Simulation summary

CaTa2Ru3 in P-3m1
functional: DFT (r2SCAN)
density: 11.89 g/cm³
cohesive energy: 6.37 eV/atom
states at Fermi level: 0.223 per eV per atom

Be<sub>2</sub>Ge<sub>2</sub>As<sub>3</sub>P in C2
functional: r2SCAN+rVV10
density: 4.58 g/cm³
energy above competing phases: 3 meV/atom
cohesive energy: 3.84 eV/atom

BiBa<sub>3</sub>NaO<sub>6</sub> in R-3c
functional: DFT (r2SCAN)
density: 6.45 g/cm³
energy above competing phases: -104 meV/atom
cohesive energy: 4.70 eV/atom

Sr2GeSe4 in P21/m
functional: r2SCAN+rVV10
density: 4.74 g/cm³
energy above competing phases: 13 meV/atom
cohesive energy: 4.17 eV/atom
observed: Sr2GeSe4 (orthorhombic, Ama2): density = 4.66 g/cm³ (calculated from lattice parameters)

Y<sub>2</sub>CTe in P6<sub>3</sub>/mmc
functional: DFT (r2SCAN)
density: 5.86 g/cm³
energy above competing phases: -33 meV/atom
cohesive energy: 5.63 eV/atom
states at Fermi level: 0.09 per eV per atom

A15 Nb3Pt in Pm-3n
functional: DFT-PBEsol
density: 11.65 g/cm³
energy above competing phases: -17 meV/atom
states at Fermi level: 1.30 per eV per atom
observed: density = 11.5 g/cm³

Rb2U3O8(TeO3)2 in P-1
functional: DFT (r2SCAN)
density: 5.96 g/cm³
energy above competing phases: -21 meV/atom
cohesive energy: 5.53 eV/atom

yttrium oxytungstate in P2<sub>1</sub>2<sub>1</sub>2<sub>1</sub>
functional: DFT (r2SCAN)
density: 6.50 g/cm³
energy above competing phases: 16 meV/atom
cohesive energy: 7.00 eV/atom
observed: Y2WO6 (P21/m): density = 6.63 g/cm³

WScSr<sub>2</sub>O<sub>6</sub> in R-3
functional: r2SCAN+U
density: 6.42 g/cm³
energy above competing phases: -23 meV/atom

Hf<sub>6</sub>C in P-31m
functional: DFT (LDA)
density: 13.57 g/cm³
energy above competing phases: 78 meV/atom
states at Fermi level: 0.60 per eV per atom

potassium nitrite in P2<sub>1</sub>/c
functional: DFT (r2SCAN)
density: 2.01 g/cm³
energy above competing phases: 19 meV/atom
cohesive energy: 3.79 eV/atom
observed: KNO2 (phase not stated): density = 1.915 g/cm³ (specific gravity)

AgNiLa in Cmcm
functional: DFT (r2SCAN)
density: 7.96 g/cm³
energy above competing phases: 19 meV/atom
cohesive energy: 4.09 eV/atom
states at Fermi level: 0.72 per eV per atom

orthorhombic bismuth trifluoride, spin-unpolarized
functional: DFT (r2SCAN)
density: 7.95 g/cm³
cohesive energy: 3.84 eV/atom
observed: BiF3 (phase not stated): density = 8.3 g/cm³, cohesive energy = 3.47 eV per atom (heats of formation)

ZnHf<sub>2</sub> in I4/mmm
functional: r2SCAN+rVV10
density: 12.11 g/cm³
energy above competing phases: -14 meV/atom
cohesive energy: 5.22 eV/atom
states at Fermi level: 0.66 per eV per atom

WIn<sub>7</sub>Ag<sub>8</sub>Te<sub>8</sub>Se<sub>8</sub> in C2
functional: r2SCAN+rVV10
density: 6.03 g/cm³
energy above competing phases: 116 meV/atom
cohesive energy: 3.23 eV/atom
states at Fermi level: 0.06 per eV per atom

GaSc<sub>3</sub> in P6<sub>3</sub>/mmc
functional: DFT (r2SCAN)
density: 4.03 g/cm³
energy above competing phases: 28 meV/atom
cohesive energy: 4.11 eV/atom
states at Fermi level: 0.72 per eV per atom

cupric oxide in P4<sub>2</sub>/mmc
functional: DFT (r2SCAN)
density: 6.14 g/cm³
cohesive energy: 4.13 eV/atom
observed: CuO (C2/c): cohesive energy = 744.8 kJ/mol, or 3.86 eV per atom (298.15 K, atomisation enthalpy at 298 K); CuO (tenorite, C2/c): density = 6.4 g/cm³

Cu<sub>3</sub>V<sub>2</sub>Sb<sub>4</sub> in P6<sub>3</sub>/mmc
functional: DFT (r2SCAN)
density: 7.73 g/cm³
energy above competing phases: 37 meV/atom
cohesive energy: 3.56 eV/atom
states at Fermi level: 0.28 per eV per atom

CoRu3 in P63/mmc
functional: DFT (r2SCAN)
density: 11.77 g/cm³
energy above competing phases: 128 meV/atom
cohesive energy: 5.78 eV/atom
states at Fermi level: 0.99 per eV per atom

Nd<sub>2</sub>GeO<sub>5</sub> in P2<sub>1</sub>/c
functional: DFT (r2SCAN)
density: 6.31 g/cm³
energy above competing phases: -16 meV/atom
observed: Nd2GeO5 (phase not stated): density = 6.55 g/cm³

Rh<sub>17</sub>CrV<sub>36</sub>C<sub>18</sub> in P-6m2
functional: DFT (r2SCAN)
density: 7.81 g/cm³
energy above competing phases: 23 meV/atom
cohesive energy: 6.11 eV/atom
states at Fermi level: 0.72 per eV per atom

AgGe<sub>32</sub>Si<sub>31</sub> in P-43m
functional: DFT (r2SCAN)
density: 4.00 g/cm³
energy above competing phases: 50 meV/atom
cohesive energy: 4.20 eV/atom
states at Fermi level: 0.18 per eV per atom

MnLiI<sub>3</sub> in R-3
functional: r2SCAN+rVV10
density: 4.78 g/cm³
cohesive energy: 2.89 eV/atom

ZrAu4 in Pnma
functional: DFT (r2SCAN)
density: 16.16 g/cm³
energy above competing phases: -25 meV/atom
cohesive energy: 4.31 eV/atom
states at Fermi level: 0.36 per eV per atom